{"formula": "orthorhombic OsB2", "xc": "DFT-r2SCAN", "near-Fermi-level density of states (DOS, window half-width ≈ 0.2 eV) [states/eV per atom]": 0.187}
{"formula": "L10 AuAg", "sg": "P4/mmm, #123", "case": "(110)-oriented surface, 8.2-Å-thick slab", "xc": "DFT-PBE", "near-Fermi-level density of states (DOS, window half-width ≈ 0.2 eV) [states/eV per atom]": 0.291}